Calculated properties

## Si-substituted Ta(110) (one host atom replaced in the top layer)
BEEF-vdW on rescaled rev-vdW-DF2 geometries results
remark: the same calculation in rev-vdW-DF2 missed its lab check on pure metals
substitution energy of Si for Ta relative to bulk Si and bulk Ta: -1.11 eV
segregation energy relative to the equivalent site 4.6 Å below the surface (negative if this site is favored): -0.63 eV

## P in place of one Pd atom in the top plane of the Pd(100) surface
rev-vdW-DF2 results
remark: this method missed its lab check on pure metals
ΔE_sub (P from PH₃(g) − 3/2 H₂(g), Pd to Pd(s)): -2.10 eV
segregation energy relative to the equivalent site 3.9 Å below the surface (negative if this site is favored): -0.80 eV

## O in place of one Si atom in the top plane of the Co/Si-terminated CoSi(100) surface, O relaxes off the site
BEEF-vdW on rescaled rev-vdW-DF2 geometries results
remark: the same calculation in rev-vdW-DF2 missed its lab check on pure metals; the clean slab may be magnetic
E_sub (O from H₂O(g) − H₂(g), Si to Si(s)): 2.15 eV

## O in place of one Ni atom 3.8 Å below the Si-terminated NiSi2(111) surface, O relaxes off the site
rev-vdW-DF2 results
remark: this method missed its lab check on pure metals
substitutional incorporation energy of O from H₂O gas, with H₂ released and the displaced Ni placed in ferromagnetic solid Ni: 2.11 eV

## single phosphorus atom substituted into the molybdenum lattice 3.0 Å beneath the (100) face
BEEF-vdW on rescaled rev-vdW-DF2 geometries results
remark: the same calculation in rev-vdW-DF2 missed its lab check on pure metals
ΔE_sub (P from PH₃(g) − 3/2 H₂(g), Mo to Mo(s)): -0.20 eV
segregation energy relative to the equivalent site 4.6 Å below the surface (negative if this site is favored): -0.51 eV

## substitutional B at the Mo site 4.6 Å below the Si-terminated (10-11) surface of hexagonal MoSi₂, relaxed B position: off-site
BEEF-vdW on rescaled rev-vdW-DF2 geometries results
remark: the same calculation in rev-vdW-DF2 missed its lab check on pure metals; metastable, as the impurity lies lower away from the site
ΔE_sub (B from BH₃(g) − 3/2 H₂(g), Mo to Mo(s)): 3.85 eV

## single F-for-Ir substitution 3.5 Å under the terminating Si plane of IrSi(011), F relaxes to an off-site position, axes chosen so that b < a < c
r2SCAN+rVV10 on rescaled rev-vdW-DF2 geometries results
remark: the same calculation in rev-vdW-DF2 missed its lab check on pure metals
incorporation energy of F in place of Ir (F supplied by gaseous HF minus ½ H₂, displaced atom going to crystalline Ir): 2.47 eV

## S in place of one Si atom 4.9 Å below the Ni/Si-terminated NiSi(111) surface, axes b < a < c
BEEF-vdW on rescaled rev-vdW-DF2 geometries results
remark: the same calculation in rev-vdW-DF2 missed its lab check on pure metals
E_sub (S from H₂S(g) − H₂(g), Si to Si(s)): 1.08 eV

## substitutional B (Ru site, 2.2 Å deep) in Ru/Si-terminated RuSi(110) (CsCl prototype), relaxed B position: off-site
BEEF-vdW on rescaled rev-vdW-DF2 geometries results
remark: the same calculation in rev-vdW-DF2 missed its lab check on pure metals
ΔE_sub (B from BH₃(g) − 3/2 H₂(g), Ru to Ru(s)): 2.09 eV
segregation energy relative to the equivalent site 4.2 Å below the surface (negative if this site is favored): -0.97 eV

## single chlorine atom substituted into the ruthenium lattice 0.7 Å beneath the (10-10) face, relaxed Cl position: off-site
r2SCAN+rVV10 on rescaled rev-vdW-DF2 geometries results
remark: the same calculation in rev-vdW-DF2 missed its lab check on pure metals
incorporation energy of Cl in place of Ru (Cl supplied by gaseous HCl minus ½ H₂, displaced atom going to crystalline Ru): -0.29 eV
segregation energy relative to the equivalent site 4.6 Å below the surface (negative if this site is favored): -4.93 eV

## Mo in place of one Ni atom 2.1 Å below the Al/Ni-terminated NiAl(110) surface
rev-vdW-DF2 results
remark: this method missed its lab check on pure metals
formation energy of substitutional Mo on the Ni site, referenced to solid Mo and ferromagnetic solid Ni: 2.02 eV
segregation energy relative to the equivalent site 4.2 Å below the surface (negative if this site is favored): 0.27 eV

## N in place of one Si atom 5.4 Å below the Sc-terminated ScSi(010) surface, axes c < a < b, N relaxes off the site
BEEF-vdW on rescaled rev-vdW-DF2 geometries results
remark: the same calculation in rev-vdW-DF2 missed its lab check on pure metals
ΔE_sub (N from NH₃(g) − 3/2 H₂(g), Si to Si(s)): 1.78 eV

## oxygen incorporated substitutionally at one lattice site 1.9 Å into ferromagnetic cobalt from its (0001) surface, relaxed O position: off-site
rev-vdW-DF2 results
remark: this method missed its lab check on pure metals; metastable, as the impurity lies over 1 eV lower away from the site
substitutional incorporation energy of O from H₂O gas, with H₂ released and the displaced Co placed in ferromagnetic solid Co: 3.10 eV
segregation energy relative to the equivalent site 4.0 Å below the surface (negative if this site is favored): 0.06 eV

## single Al-for-Si substitution in the surface plane of Ti₅Si₃(0001) with mixed Si/Ti termination
RPBE on rescaled rev-vdW-DF2 geometries results
remark: the same calculation in rev-vdW-DF2 missed its lab check on pure metals
substitution energy of Al for Si relative to bulk Al and bulk Si: 1.31 eV
segregation energy relative to the equivalent site 5.1 Å below the surface (negative if this site is favored): 0.04 eV

## N in place of one Zr atom 4.6 Å below the Si-terminated ZrSi2(021) surface, axes c < a < b, N relaxes off the site
RPBE on rescaled rev-vdW-DF2 geometries results
remark: the same calculation in rev-vdW-DF2 missed its lab check on pure metals
ΔE_sub (N from NH₃(g) − 3/2 H₂(g), Zr to Zr(s)): 4.77 eV

## stepped Rh(211) slab with one Hf-for-Rh substitution in its topmost atomic plane
rev-vdW-DF2 results
remark: this method missed its lab check on pure metals
substitution energy of Hf for Rh relative to bulk Hf and bulk Rh: -2.57 eV
segregation energy relative to the equivalent site 4.5 Å below the surface (negative if this site is favored): -0.31 eV